Calculations on copper at the Σ5 [001](310) symmetrical tilt grain boundary in fcc iridium (taking the place of iridium atoms, 1.07 solute atoms per square nanometre) with DFT-r2SCAN yield a min. Cu-Ir interatomic distance, d_min of 2.74 Å, a Bader charge on the copper solute of 0.40 e and a Δδn (normal expansion, relative to clean GB) of -0.01 Å.